HfTiZnIn (P4mm) by DFT (LDA) -> volume 17.2 Å^3/atom
AgCu (Pm-3m) by DFT-HSE06 -> volume 14.9 Å^3/atom